Computed values

When the ligand transfer F* + Hhfac → hfac* + HF, which hands hfac to a top Al atom (originally bonded to 4 F and 2 O) on AlOF in amorphous form (A = 1.39 nm² per surface cell) is calculated with RPBE//r2SCAN+rVV10 (remark: not checked against measurements; one site of one small amorphous model; the starting site has a lower form), the adsorption energy before reaction (negative if bound) is 0.08 eV and the reaction energy (from the separated reactants to the separated products) is 1.49 eV.
When the reaction Ge-H* + AlMe3 → Ge-AlMe2* + CH4 (ligand exchange on a hydrogen-ended surface) on Ge(111) whose outermost Ge atoms each hold one H (lateral cell area of 1.25 nm²) is calculated with RPBE//r2SCAN+rVV10 (remark: not checked against measurements), the adsorption energy before reaction (negative if bound) is 0.12 eV, the reaction energy (from the separated reactants to the separated products) is -0.62 eV, the reaction energy (from the separated reactants to the adsorbed products, before desorption) is -0.45 eV and the desorption energy of the gaseous product is -0.17 eV.
When the reaction O-AlMeCl* + H → O-AlCl(CH2)* + H2 (hydrogen abstraction by a radical; following O-H* + AlMe2Cl → O-AlMeCl* + CH4; the grafted Al is bonded to one O and one OH of the surface) on hydroxylated α-cristobalite SiO2(101) (single silanols, 4.9 OH/nm²) (lateral cell size 1.63 nm²) is calculated with rev-vdW-DF2//r2SCAN+rVV10 (remark: not checked against measurements; no other adsorption site was searched), the adsorption energy before reaction (negative if bound) is -0.07 eV.
When the etch step Cl2(g) → Cl (held as an anion, near the surface but with no covalent bond to it) + Cl (on its neighbour Si), with the surface's Si-Si parted (the first reaction of Cl2 near the Si-Si back bond of (*Si)2(*SiH)SiCl) on (2×1)-reconstructed Si(100) carrying one H on every dimer atom (A = 1.18 nm² per surface cell) is calculated with r2SCAN+rVV10 (remark: not checked against measurements; a structure isn't fully relaxed), the adsorption energy before reaction (negative if bound) is -0.26 eV and the reaction energy (from the separated reactants to the product) is -0.49 eV.
We ran HSE06-D3(BJ)//r2SCAN+rVV10 on the etch step (*N)SiF3 + SF4(g) → *N(SF3) + SiF4(g) (SF4 breaking the last Si-N back bond; once the site has reacted with 2 HF; the site also has a dative bond) on β-Si3N4(0001) with 6.0 NH2 and 6.0 NH per nm² (1.50 nm² cell) (remark: not checked against measurements; the reference surface relaxed to a lower form) and found that its adsorption energy before reaction (negative if bound) is -0.47 eV and its reaction energy (from the separated reactants to the separated products, at the best site found) is -0.63 eV.
We ran rev-vdW-DF2//r2SCAN+rVV10 on the reaction O-H* + SnI4 → O-SnI3* + HI (first ligand exchange) on hydroxylated monoclinic HfO2 (-111) with terminal and bridging OH densities of 2.3 and 2.3 nm⁻² respectively (lateral cell size 1.31 nm²) (remark: not checked against measurements) and found that its adsorption energy before reaction (negative if bound) is -1.16 eV, its reaction energy (from the separated reactants to the separated products) is -0.09 eV, its reaction energy (from the separated reactants to the adsorbed products, before desorption) is -0.66 eV and its desorption energy of the gaseous product is 0.58 eV.
When the reaction O-H* + Ta(NtBu)(NEt2)3 → O-Ta(NtBu)(NEt2)2* + HNEt2 (first ligand exchange) on hydroxylated monoclinic ZrO2(001), with 7.5 bridging OH per nm² (1.07 nm² cell) is calculated with RPBE//r2SCAN+rVV10 (remark: not checked against measurements), the adsorption energy before reaction (negative if bound) is 1.08 eV, the reaction energy (from the separated reactants to the separated products) is 0.29 eV, the reaction energy (from the separated reactants to the separated products, at the best site found) is 0.43 eV, the reaction energy (from the separated reactants to the adsorbed products, before desorption) is 1.51 eV and the desorption energy of the gaseous product is -1.22 eV.
We ran HSE06-D3(BJ)//r2SCAN+rVV10 on the reaction InCH3(g) + H* → InH(CH3)* (insertion in a surface bond) at a surface Al atom on H-passivated AlN(0001) (0.75 ML H coverage, 1.00 nm² surface cell) (remark: not checked against measurements) and found that its adsorption energy before reaction (negative if bound) is -2.86 eV.
When the reaction Fe(CO)5 → Fe(CO)4* + CO (neutral ligand's displacement) on hydroxylated α-Al2O3(0001), with 15.3 bridging OH per nm² (1.37 nm² cell) is calculated with HSE06-D3(BJ)//r2SCAN+rVV10 (remark: not checked against measurements), the adsorption energy before reaction (negative if bound) is -0.69 eV, the reaction energy (from the separated reactants to the separated products) is 0.53 eV, the reaction energy (from the separated reactants to the adsorbed products, before desorption) is 0.27 eV and the desorption energy of the gaseous product is 0.26 eV.